ZnGeAsP [#9] by r²SCAN → magnetization M 0.0 μB per atom
wallisite (TlPbCuAs2S5) by HSE06, with r2SCAN's spin-orbit correction → calculated energy gap of the photodiode's absorbing layer 2.09 eV
Li4Ca3 [#139] by vdW-DF-cx → volume 30 Å³ per atom
AgCuHgSiTe4 [#82] by Boltzmann equation in r2SCAN → off-diagonal share of the lattice thermal conductivity at 300 K from r2SCAN Boltzmann transport 8.08 %, ratio of maximum to minimum directional lattice thermal conductivity at 300 K from the Boltzmann transport equation with the r2SCAN functional 1.02, worst-direction phonon thermal conductivity kph at 300 K (Boltzmann transport, r2SCAN) 0.98 W/(m·K), ⟨Γ/ω⟩ (phonon BTE, r2SCAN, 300 K) 4.70 %, κl,avg (300 K, phonon BTE, r2SCAN) 0.99 W/(m·K)
Y2Cu17 [#166] by Meep, on r2SCAN → wire-grid PER at 365 nm 21.3 dB, TM transmittance of the wire-grid polarizer at 365 nm 66 %
Sc4SbTe3 [P63/mmc] by r2SCAN+D4 → density ρ 5.60 g cm⁻³, signed distance to the hull of all other phases (positive above) -3 meV/atom, DOS at the Fermi level 0.49 per eV per atom
yttrium digermanate (Y2Ge2O7) [#96], temperature: 300 by r²SCAN → four-phonon scattering rate of heat-carrying phonons normalized to their total rate at 300 K (Boltzmann equation, r2SCAN functional) 9.0 %, κ-weighted median phonon MFP (r2SCAN, BTE, 300 K) 38.5 nm
PbSb2O6-type calcium metaantimonate by r²SCAN → density ρ 5.23 g cm⁻³, signed distance to the hull of all other phases (positive above) -79 meV/atom, cohesive energy Ec 4.73 eV/atom